First-principles data

1. cubic magnesium aluminate (111)/palmierite-type strontium orthovanadate (0001): r2SCAN+rVV10 with HSE06 band edges valence offset (film less substrate) 1.12 eV, conduction offset (film less substrate) 3.16 eV
2. cubic zinc selenide (110)/cubic germanium(110): r2SCAN+rVV10 with HSE06 band edges valence offset (film less substrate) -1.55 eV, conduction offset (film less substrate) 0.124 eV; vs experiment: the interface of Ge with ZnSe: valence band offset = 1.4 eV (Ge's edge is the higher, amorphous and crystalline Ge on cleaved ZnSe, photoemission), conduction band offset = 0.51 eV (ZnSe's edge is the higher, average of several measurements, amorphous and crystalline Ge, photoemission)